First-principles data

| crystal | symmetry | system | theory | magnetic ions' share of the states at the poorer edge of the gap by DMFT, taken as 0 if there is no gap or a wide band sets it [%] |
|---|---|---|---|---|
| Ni2Pd6Ag | I4/mmm | u: 7.0, double counting: fixed, bands: r2scan, kelvin: 600 | r2SCAN+DMFT at 600 K with U = 7 eV and a fixed double counting | 0.00 |